Relaxed structures from a DFT study of the gas-phase protolysis Mo((CH3)3CN)2(N(CH3)2)2 + H2O2 → Mo((CH3)3CN)2(N(CH3)2)(OOH) + HN(CH3)2

They can include metastable forms and fragments. Learned potentials proposed many of the starting structures.

A free molecule (10 C, 25 H, 1 Mo, 3 N and 2 O atoms, singlet), relaxed in ωB97X-D3(BJ):
41
pbc="F F F"
Mo 0.049 -1.29 -0.313
C -2.403 1.683 -0.493
H -2.945 2.563 -0.872
H -1.664 2.017 0.251
H -3.122 1.019 0.011
C -1.709 0.943 -1.646
C -0.685 1.852 -2.338
H -1.187 2.717 -2.801
H -0.149 1.296 -3.123
H 0.053 2.225 -1.614
C -2.746 0.439 -2.66
H -3.296 1.284 -3.104
H -3.469 -0.231 -2.169
H -2.251 -0.123 -3.467
N -1.03 -0.209 -1.096
C 3.234 0.177 1.809
H 2.686 -0.195 2.689
H 3.856 -0.643 1.419
H 3.897 0.996 2.131
C 2.249 0.661 0.734
C 1.362 1.779 1.298
H 0.657 2.13 0.532
H 0.781 1.407 2.156
H 1.972 2.634 1.631
C 3.012 1.152 -0.504
H 2.307 1.474 -1.286
H 3.668 2 -0.249
H 3.633 0.342 -0.917
N 1.417 -0.46 0.354
C -0.296 -2.555 2.338
H -0.47 -1.877 3.196
H -0.663 -3.56 2.616
H 0.787 -2.627 2.169
N -0.969 -2.077 1.142
C -2.411 -2.011 1.3
H -2.82 -3.006 1.555
H -2.884 -1.675 0.369
H -2.695 -1.312 2.112
O 0.664 -2.543 -1.692
O 1.329 -3.342 -0.687
H 2.252 -3.055 -0.781

The products' complex (12 C, 32 H, 1 Mo, 4 N and 2 O atoms, singlet), relaxed in ωB97X-D3(BJ):
51
pbc="F F F"
Mo -0.616 -0.849 -0.093
C -2.733 1.951 -1.698
H -2.761 1.226 -2.526
H -3.512 2.711 -1.869
H -1.751 2.446 -1.708
C -2.967 1.237 -0.359
C -4.326 0.521 -0.375
H -5.142 1.245 -0.534
H -4.354 -0.225 -1.183
H -4.505 0.004 0.579
C -2.899 2.231 0.809
H -1.939 2.767 0.809
H -3.711 2.972 0.732
H -2.999 1.701 1.769
N -1.932 0.243 -0.195
C 1.131 2.394 -0.307
H 1.479 2.148 -1.323
H 1.598 3.344 0.002
H 0.041 2.534 -0.345
C 1.482 1.263 0.667
C 0.951 1.583 2.073
H -0.143 1.694 2.046
H 1.393 2.515 2.462
H 1.193 0.762 2.764
C 3.005 1.066 0.718
H 3.258 0.216 1.37
H 3.505 1.967 1.107
H 3.408 0.864 -0.288
N 0.867 0.027 0.22
C -2.163 -1.666 2.406
H -1.884 -1.03 3.271
H -2.989 -1.18 1.873
H -2.532 -2.629 2.807
N -1.042 -1.882 1.513
C 0.043 -2.602 2.157
H -0.314 -3.569 2.558
H 0.848 -2.816 1.441
H 0.476 -2.02 2.996
C 3.81 -2.08 -1.262
H 4.086 -3.053 -1.698
H 3.684 -2.211 -0.177
H 4.648 -1.376 -1.434
N 2.556 -1.618 -1.845
C 2.637 -1.34 -3.276
H 3.423 -0.601 -3.523
H 2.859 -2.272 -3.819
H 1.665 -0.964 -3.626
O -0.537 -1.737 -1.835
H 2.23 -0.794 -1.342
O 0.267 -2.687 -1.092
H 1.209 -2.432 -1.413

The reactants' complex (12 C, 32 H, 1 Mo, 4 N and 2 O atoms, singlet), relaxed in ωB97X-D3(BJ):
51
pbc="F F F"
Mo -0.321 -0.69 -0.324
C -0.802 3.06 -0.665
H -0.694 4.097 -1.022
H -0.141 2.909 0.199
H -1.838 2.915 -0.322
C -0.464 2.066 -1.784
C -1.428 2.243 -2.967
H -1.201 1.515 -3.761
H -2.467 2.088 -2.641
H -1.343 3.258 -3.39
C 0.987 2.242 -2.252
H 1.228 1.506 -3.034
H 1.145 3.254 -2.66
H 1.68 2.09 -1.412
N -0.628 0.722 -1.274
C 3.421 -0.4 0.758
H 3.509 -1.486 0.599
H 3.412 0.093 -0.227
H 4.307 -0.055 1.315
C 2.136 -0.071 1.529
C 2.118 -0.788 2.887
H 2.971 -0.466 3.506
H 1.186 -0.553 3.423
H 2.181 -1.879 2.746
C 1.996 1.443 1.731
H 1.039 1.676 2.219
H 2.819 1.824 2.358
H 2.031 1.962 0.762
N 1.015 -0.566 0.76
C 0.881 -3.296 -1.206
H 1.213 -3.236 -0.161
H 0.375 -4.268 -1.355
H 1.776 -3.278 -1.858
N -0.016 -2.195 -1.519
C -0.471 -2.225 -2.899
H 0.384 -2.179 -3.601
H -1.028 -3.157 -3.109
H -1.134 -1.374 -3.104
C -3.258 -0.793 0.252
H -3.262 0.031 -0.477
H -3.593 -1.714 -0.265
H -4.001 -0.564 1.039
N -1.929 -0.939 0.831
C -1.886 -1.954 1.876
H -0.894 -1.968 2.347
H -2.105 -2.966 1.482
H -2.633 -1.733 2.663
O -1.636 1.411 2.396
H -1.711 0.608 1.815
O -1.092 0.837 3.589
H -1.831 0.946 4.205
